- interstitial O at the asymmetric 64° grain boundary (8 -9 1 12)/(3 2 -5 -18) in hcp Ru, site ranked 99 of 159 from the most stable by a learned potential, 0.8 solute atoms per nm²: PBEsol (remark: not checked against measurements) E_seg relative to the most stable site in bulk Ru (negative if bound) -0.76 eV